MgAlON [Pca2₁]; r2SCAN; largest shear thickness coupling k2: 13.5 %; largest clamped film e31f: 1.28 C/m²; largest harvesting figure: 20.6 GPa
Gd3ScO6 [Cmc21]; r2SCAN and HSE06; largest shear thickness coupling k2: 2.7 %; largest clamped film e31f: 0.58 C/m²; largest harvesting figure: 2.4 GPa
Ba₂Sc₂O₅ [Ima2]; r2SCAN; largest shear thickness coupling k2: 1.6 %; largest clamped film e31f: 0.70 C/m²; largest harvesting figure: 2.7 GPa
Zn₂MnSe₃ [Cc]; r2SCAN and PBEsol+U; largest shear thickness coupling k2: 0.1 %; largest clamped film e31f: 0.05 C/m²; largest harvesting figure: 0.03 GPa
CsCuS₄ [P2₁2₁2₁]; r2SCAN+rVV10 and r2SCAN; largest shear thickness coupling k2: 1.2 %; largest clamped film e31f: 0.15 C/m²; largest harvesting figure: 0.38 GPa
KH₄C₂PO₆ [P2₁]; r2SCAN; largest shear thickness coupling k2: 4.8 %; largest clamped film e31f: 0.18 C/m²; largest harvesting figure: 0.71 GPa
ordered Sr₀.₅Ca₀.₅Ga₂O₄ [Imm2]; r2SCAN; largest shear thickness coupling k2: 6.3 %; largest clamped film e31f: 0.94 C/m²; largest harvesting figure: 8.6 GPa
ZnBeGe₂N₄ [I4̄]; r2SCAN; largest shear thickness coupling k2: 0.2 %; largest clamped film e31f: 0.19 C/m²; largest harvesting figure: 0.4 GPa
Ba₃Pb₂(BO₃)₃Br [C222₁]; r2SCAN; largest shear thickness coupling k2: 0.5 %; largest clamped film e31f: 0.18 C/m²; largest harvesting figure: 0.26 GPa
Na2MoO3(SeO3) [P213]; r2SCAN; largest shear thickness coupling k2: 4.1 %; largest clamped film e31f: 0.32 C/m²; largest harvesting figure: 1.3 GPa
VRuAs [F4̄3m]; r2SCAN; largest shear thickness coupling k2: 8.0 %; largest clamped film e31f: 1.89 C/m²; largest harvesting figure: 8.7 GPa
Bi₂GeO₅ [Cm]; r2SCAN; largest shear thickness coupling k2: 45.4 %; largest clamped film e31f: 3.10 C/m²; largest harvesting figure: 27.4 GPa
MgTiNi2Bi2 [I-42d]; r2SCAN; largest shear thickness coupling k2: 0.5 %; largest clamped film e31f: 0.33 C/m²; largest harvesting figure: 0.37 GPa
BaSrAuBi [F4̄3m]; r2SCAN+rVV10 and r2SCAN; largest shear thickness coupling k2: 0.6 %; largest clamped film e31f: 0.21 C/m²; largest harvesting figure: 0.17 GPa
Rb₂LiPO₄ [Cmc2₁]; r2SCAN; largest shear thickness coupling k2: 0.1 %; largest clamped film e31f: 0.05 C/m²; largest harvesting figure: 0.04 GPa
Cs₂Se₃ [Cmc2₁]; r2SCAN+rVV10 and r2SCAN; largest shear thickness coupling k2: 0.9 %; largest clamped film e31f: 0.17 C/m²; largest harvesting figure: 0.49 GPa